Computed values

HSE06 hybrid DFT run on monoclinic InGaZnO₄ (IGZO) [P2/m, no. 10], vacancy–gallium complex (VIn–GaZn), Ga and Zn ordered in rows, charge -1, spin 1/2, on the In site with 6 O at a mean 2.19 Å, about Cs symmetry, nucleus: Zn with 5 O at 1.96 to 2.22 Å, 2.02 Å from the atom with the most spin (remark: the isotropic part lacks core polarization) finished: smallest-magnitude principal value of the ⁶⁷Zn hyperfine tensor = -13.4 MHz, ⁶⁷Zn HFC tensor eigenvalue of intermediate magnitude = -18.9 MHz, largest-magnitude principal value of the ⁶⁷Zn hyperfine tensor = -19.2 MHz
r2SCAN+rVV10 run on amorphous SiO₂ surface bearing 4.1 OH groups per nm², reaction [C2H5O]* + MoO2Cl2 → Cl* + [C2H5O]MoO2Cl at a full inhibitor layer of ethanol (bound by EtOH + OH* → C2H5O* + H2O; 3.4 per nm²), less one molecule per cell,, in-plane cell area 1.45 nm² (remark: one patch of a glass that a learned potential made; the slab has a lower form) finished: q_Bader of the reacting Si atom at the transition state = 3.30 e, q_Bader of the reacting O atom at the transition state = -1.32 e, q_Bader of the reacting Mo atom at the transition state = 2.54 e, q_Bader of the reacting Cl atom at the transition state = -0.65 e
PBE0-D3(BJ) on r2SCAN+rVV10 geometries run on amorphous SiOCN with 11 at.% H (Si₄₀O₄₀N₁₈C₁₀H₁₄ model), reaction Si-N + H2O → Si-OH + H-N of one molecule with one Si-N bond, for a single 1.68 Å bond selected for its low transition-state energy, attacked Si coordinated by 3 O and 1 N, leaving N by 1 H and 2 Si at 118° and 125° to that bond (remark: not checked against measurements; the glass is a bond-switching model) finished: energy of the molecular precursor state relative to the gas-phase molecule plus the empty glass = -0.62 eV
ωB97M-V//ωB97X-D3(BJ) run on reaction TaH₂Cl(g) + e⁻ → TaH₂⁻(g) + Cl(g) (remark: not checked against measurements; a ground state's spin is unsure) finished: thermochemical threshold at 0 K = 4.36 eV
r2SCAN meta-GGA run on bixbyite In2O3 [Ia-3], C on O's site next to C on O's site, in its lowest form at each charge (remark: not checked against measurements) finished: relaxation volume in charge state +4 with the Fermi level at the valence band maximum = 23.0 Å3, relaxation volume in charge state +4 with the Fermi level at the conduction band minimum = 44.6 Å3, lowest (most negative or least positive) strain derivative of the formation energy among defect orientations, (001) biaxial tension, charge state +4, Fermi level at the valence band maximum = -249 meV/%, (dE_f/dε_∥)_max over orientations, (001) biaxial strain, tension positive, q = +4, EF = E_VBM = -231 meV/%, strain derivative of the defect formation energy for uniaxial stress along [110] (tensile strain positive), charge state +4, EF at the VBM, minimum over defect orientations = -103 meV/%, upper limit over orientations of the formation energy vs. tensile strain slope, uniaxial stress along [110], charge +4, Fermi energy at the valence band edge = -63 meV/%
r2SCAN+rVV10 run on 180° wall with an (100) wall plane in the polar o-phase (Pca2_1) of HfO₂, tetragonal pattern unchanged, polar layers kept in register, +1% biaxial strain in the plane normal to the polar axis finished: average bond length of Hf in the domain interior = 2.153 Å, mean bond length dav of Hf in the domain-wall layer = 2.149 Å, d_mean(Hf) at the domain-wall-motion transition state = 2.161 Å
RPBE on r2SCAN geometries run on SiC [P63mc], recoiling Si atom, 4H polytype, on one of the polytype's inequivalent sites, bonded to 4 C, 192-atom cell at 0 K, kicked along [0 1 -1 0.21], 68° from pointing at a bonded neighbour, on a line that passes 1.7 Å from the Si atom 2.6 Å ahead, one trajectory after a recoil of 24.8 eV (remark: not checked against measurements) finished: maximum potential energy along the trajectory relative to the perfect crystal = 20.69 eV
CCSD(T)//ωB97X-D3(BJ) run on the gas-phase dissociative electron attachment e⁻ + Hdmap → (CH3)2NCH2C(CH3)OH⁻ + H, parent molecule: 1-dimethylamino-2-propanol (remark: not checked against measurements) finished: thermochemical threshold at 0 K = 3.93 eV
DD-RSH-CAM run on cubic yttrium oxide [Ia-3, no. 206], titanium atom occupying an yttrium lattice site (TiY), site 8a, first coordination shell 6 × O, average site–O distance 2.28 Å (remark: this charge state isn't settled) finished: r_min(Ti–O), charge state q = +1 = 1.99 Å, displacement of Ti from the lattice site in charge state +1 = 0.02 Å, r_min(Ti–O), charge state q = 0 = 2.14 Å, displacement of Ti from the lattice site in charge state 0 = 0.00 Å, r_min(Ti–O), charge state q = -1 = 2.30 Å, displacement of Ti from the lattice site in charge state -1 = 0.00 Å
HSE06 hybrid DFT run on polar orthorhombic (Pca21) Hf0.5Zr0.5O2 with N on 1.56% of the anion sites and F on 1.56% of the anion sites, zero pressure, one Hf₁₆Zr₁₆O₆₂NF SQS finished: tr(ε^S)/3 (static, relative) = 22.4, static dielectric tensor component ε11 at fixed strain, with 1 along the long axis a = 19.6, constant-strain static dielectric constant, b-axis component = 23.9, static relative permittivity εr along the polar c-axis at constant strain = 23.8
PBE0-D3(BJ)//ωB97X-D3(BJ) run on the gas-phase dissociation CHBr → CH + Br (remark: not checked against measurements; a ground state's spin is unsure) finished: bond dissociation energy at 0 K = 3.45 eV
r2SCAN-D4//PBE0-D3(BJ) run on the gas-phase reaction Mo(CH2CHCH2)4 → MoH(CH2CHCH2)3 + CH2CCH2 (remark: not checked against measurements) finished: reaction enthalpy ΔrH at T = 298 K = 192.7 kJ/mol
ωB97X-D3(BJ) run on gaseous Hf(NMe2)2(OMe), name: bis(dimethylamido)(methoxo)hafnium finished: q_Hirshfeld(Hf) = 0.56 e, Hirshfeld charge on each NMe2 ligand = -0.17 e, Hirshfeld fragment charge of CH3O = -0.23 e, Hirshfeld spin population on the Hf atom = 0.93, Hirshfeld spin on each dimethylamide ligand = 0.03, methoxido ligand spin population from Hirshfeld analysis = 0.02
r2SCAN-D4//PBE0-D3(BJ) run on gas-phase reaction Ti(OMe)3(OEt) → Ti(OMe)2(OEt) + OMe (remark: not checked against measurements) finished: bond dissociation enthalpy at 298 K = 393.1 kJ/mol
RPBE at r2SCAN's lattice run on beta-gallium oxide, nitrogen–carbon complex (NO–CO), charge -1, at a 3-fold site of O, C1 but nearly Cs symmetry, local vibrational mode: the 2nd highest of 2, shared by the defect's C and N (remark: its lab check passed, but had no case like this; may lie within the host's longitudinal optical band) finished: ω_harm = 840 cm-1
ωB97M-V/SMD//B3LYP-D4 run on aqueous-phase acidic hydrolysis of the silicon–nitrogen bond by H₃O⁺ in silicon nitride modeled as the Si(NH₂)₃-NHSi(OH)₃ cluster, 1 M etchant, 3 more waters treated explicitly, associative channel (remark: this method missed its lab check) finished: free energy of the pre-reaction complex with respect to the isolated reactants at 25 °C = -23.6 kJ/mol, G(TS1) − G(separated reactants) for Si–O formation at 25 °C = -5.8 kJ/mol, Gibbs free energy of the first intermediate (adduct) relative to the separated reactants at 25 °C = -17.7 kJ/mol, Gibbs free energy of the second intermediate (adduct) relative to the separated reactants at 25 °C = -4.0 kJ/mol, relative free energy of TS3 (2 H transfers, 25 °C, isolated reactants = 0) = 2.2 kJ/mol, relative free energy ΔG of the adduct INT3 at 25 °C with the separated reactants as reference = -80.9 kJ/mol